Calculated properties

Calculations on the (110) surface of half-Heusler ScPdSb (F-43m) (4.4 Å film) with WC yield an electron affinity χ of 3.3 eV.
With PBE, we obtain for a slab cut parallel to the (11-20) plane of TiO (about 8 Å thick, with Si for the outermost Ti) an electron affinity χ of 3.9 eV.
With r²SCAN, we obtain for a (10-10)-oriented hexagonal InN surface (12.3 Å film) an electron affinity χ of 4.9 eV. Measurements on InN (P63mc) find an electron affinity of 5.8 eV (approximate).
With HSE06, we obtain for the (110) surface of HgTe (F-43m) (13.8 Å film) an electron affinity χ of 4.4 eV. Measurements on HgTe (F-43m) find an electron affinity of 5.5 eV.